Calculated properties

formula & space group & system & theory & remark & result \\
\hline
orthorhombic Cu1 O4 Ru1 & Pnc2, #30 & Sn replacing Ru (Sn$_{\mathrm{Ru}}$), 1 in 4 & r²SCAN+rVV10 & doubtful: a missing or small moment may come from starting with too little spin, or none & density of states within about 0.4 eV of the Fermi energy 0.553 states/eV per atom \\
orthorhombic Cu7 Si1 & Immm, #71 & - & vdW-DF2 & - & density of states within about 0.4 eV of the Fermi energy 0.267 states/eV per atom \\
rhombohedral Mg2 O6 Sc1 W1 & R3, #146 & Ca replacing Mg (Ca$_{\mathrm{Mg}}$) (site 2 of 2), 1 in 8 & GGA-PBEsol & - & density of states within about 0.4 eV of the Fermi energy 0.532 states/eV per atom \\
cubic N1 Ti4 & Pm$\bar{3}$m, #221 & neutral vacant N site (Va$_{\mathrm{N}}$), 35-atom cell & HSE06 & - & density of states within about 0.4 eV of the Fermi energy 0.707 states/eV per atom \\
rhombohedral C4 Nb2 Ta1 V1 & R$\bar{3}$m, #166 & Ge replacing C (Ge$_{\mathrm{C}}$) (next to 3 Nb and 3 Ta), 1 in 16 & r²SCAN+SOC & - & density of states within about 0.4 eV of the Fermi energy 0.399 states/eV per atom \\
tetragonal Ca2 Ga1 Pt7 Si3 & I$\bar{4}$m2, #119 & neutral vacant Pt site (Va$_{\mathrm{Pt}}$) (site 2 of 4), 26-atom cell & GGA-PBEsol & - & density of states within about 0.4 eV of the Fermi energy 0.290 states/eV per atom \\
tetragonal In12 Mg1 Sn3 & P4/mmm, #123 & neutral vacant In site (Va$_{\mathrm{In}}$) (site 2 of 5), 32-atom cell & r²SCAN+rVV10 & - & density of states within about 0.4 eV of the Fermi energy 0.437 states/eV per atom \\
V3Cr3Mn2 & Pmmm & - & SOGGA & - & density of states within about 0.4 eV of the Fermi energy 0.636 states/eV per atom \\
trigonal As2 Ba1 La1 Pd2 & P$\bar{3}$m1, #164 & - & HSE06 & - & density of states within about 0.4 eV of the Fermi energy 0.250 states/eV per atom \\
tetragonal P2 Pd5 Sr2 & P4/mmm, #123 & neutral B interstitial (B$_{\mathrm{i}}$), 36-atom cell & GGA-PBEsol & - & density of states within about 0.4 eV of the Fermi energy 0.318 states/eV per atom \\
cubic Cu3 Li1 & Pm$\bar{3}$m, #221 & - & r²SCAN & - & density of states within about 0.4 eV of the Fermi energy 0.285 states/eV per atom \\
tetragonal Ge7 Sn3 & I$\bar{4}$m2, #119 & neutral vacant Sn site (Va$_{\mathrm{Sn}}$) (next to 4 Sn), 30-atom cell & GGA-PBEsol & - & density of states within about 0.4 eV of the Fermi energy 0.168 states/eV per atom \\
Ca2MgPt4Si3 & P-4m2 & - & SG4 & - & density of states within about 0.4 eV of the Fermi energy 0.515 states/eV per atom \\
triclinic Ir2 Y5 & P$\bar{1}$, #2 & Cu replacing Ir (Cu$_{\mathrm{Ir}}$), 1 in 8 & HSE06 & - & density of states within about 0.4 eV of the Fermi energy 0.824 states/eV per atom \\
monoclinic Ag8 Ti1 Zr1 & C2/m, #12 & - & GGA-PBEsol & doubtful: it relaxed to a cell whose proportions differ from the given one's by over 8% & density of states within about 0.4 eV of the Fermi energy 0.492 states/eV per atom; modulus of rigidity (Hill average) 39.23 GPa; Hill-averaged Young's modulus 106.4 GPa; maximum zone-centre vibrational frequency of the computational cell 237.2 cm-1; ΔE$_{mix}$ vs. Immm ZrAg$_4$ and Immm TiAg$_4$ 1.266 meV atom⁻¹; polycrystalline Poisson's ratio ν (Hill average) 0.356 \\
VW2CN2 & P-6m2 & Zr substituting for W, 1 in 8 & HSE06 & - & density of states within about 0.4 eV of the Fermi energy 0.155 states/eV per atom \\